Computed values

r2SCAN predicts that tetragonal FePd6Au [No. 123] has an absorption cross section per unit volume of a small sphere in water from 400 to 700 nm of 15 μm²/μm³ and an absorption cross section per unit volume of a small sphere in water from 700 to 1350 nm of 3.3 μm²/μm³. r²SCAN+rVV10 gives rhombohedral KPaS2 [No. 166] an absorption cross section per unit volume of a small sphere in water from 400 to 700 nm of 12 μm²/μm³ and an absorption cross section per unit volume of a small sphere in water from 700 to 1350 nm of 8.4 μm²/μm³.